Simulation summary

At the DFT (PBEsol) level, monoclinic Al6InSb3As4 (C2/m) (at a pressure of 2 GPa) (remark: without LO-TO splitting) shows a highest Γ-point phonon frequency of 285 1/cm. At the rVV10 level, monoclinic AgCa4As (P2/m) (remark: without LO-TO splitting) shows a highest Γ-point phonon frequency of 187 1/cm. According to DFT (r2SCAN), hexagonal diamond Sn (P63/mmc) (-1.5% biaxial strain in the (0001) plane, other dimensions held) (remark: without LO-TO splitting) has a highest Γ-point phonon frequency of 200 1/cm. In the lab, Sn (β-Sn, I41/amd) shows a highest zone-centre phonon of 126.6 cm⁻¹ (Γ5 mode, zero-pressure value of fit to pressure data, Raman spectroscopy). At the DFT (PBEsol) level, monoclinic Pb6S5 (C2/m) (-1% equibiaxial strain in (001)) (remark: without LO-TO splitting) shows a highest Γ-point phonon frequency of 231 1/cm. At the hybrid DFT (HSE06) level, orthorhombic Ti2BC (Amm2) (remark: without LO-TO splitting) shows a highest Γ-point phonon frequency of 717 1/cm. At the DFT (r2SCAN) level, tetragonal K3O4Cl (I4/mmm) (remark: without LO-TO splitting) shows a highest Γ-point phonon frequency of 1221 1/cm. According to HSE06+D3, beta-GaS (P63/mmc) (remark: without LO-TO splitting) has a highest Γ-point phonon frequency of 370 1/cm. In experiments on it, the highest zone-centre phonon is 360.7 cm⁻¹ (β, 293 K, A1g, Raman-active modes, Raman scattering). According to PET-OMat-S (machine-learned potential), Zr5TiSn2 (I4/mmm) (+3% shear strain between [001] and [110]) (remark: without LO-TO splitting) has a highest Γ-point phonon frequency of 200 1/cm. According to PET-OMat-S (machine-learned potential), rhombohedral In3Mg2 (R-3m) (remark: without LO-TO splitting) has a highest Γ-point phonon frequency of 218 1/cm. At the MACE-MPA-0+D3(BJ) (machine-learned potential) level, Hf2Sn3S10 (P-3m1) (+1.8% shear strain between [11-20] and [0001]) (remark: without LO-TO splitting) shows a highest Γ-point phonon frequency of 351 1/cm. At the DFT (r2SCAN) level, cubic InCu3 (Pm-3m) (using the Ag3In cell parameters) (remark: without LO-TO splitting) shows a highest Γ-point phonon frequency of 89 1/cm. At the hybrid DFT (HSE06) level, rhombohedral ScSr2 (R-3m) (remark: without LO-TO splitting) shows a highest Γ-point phonon frequency of 157 1/cm.